First-principles data

gallium and tantalum co-doped HfO2, monoclinic P21/c polymorph, 12.5% and 12.5% of cation sites respectively, stress-free, one quasi-random Hf24Ga4Ta4O64 cell by DFT-LDA (remark: not checked against measurements) => total energy difference with respect to the polar Pca2_1 polymorph -53.2 meV per formula unit
Ga-doped tetragonal (P42/nmc) Hf0.5Zr0.5O2 with Ga on 18.8% of cation sites and compensating vacancies on 4.69% of O sites, stress-free, one quasi-random Hf13Zr13Ga6O61 cell by DFT-LDA (remark: the same calculation in r2SCAN+rVV10 missed its lab check; the tetragonal cell is distorted, and is tetragonal only on average) => total energy difference with respect to the polar Pca2_1 polymorph -62.3 meV per formula unit